Computed values

Task: estimate the TASK result for oxygen vacancy near the a-Al₂O₃/a-InGaZn₄O₇ interface (6.4 Å from interface 1 in a-InGaZn₄O₇, coordinated by 1 Ga, 1 In and 2 Zn) (remark: one site in one model; shallow levels aren't counted; a lower structure may be missing).
Answer: stable charge with the Fermi level at the VBM of amorphous InGaZn4O7 2 e and stable charge with the Fermi level at the CBM of amorphous InGaZn4O7 0.00 e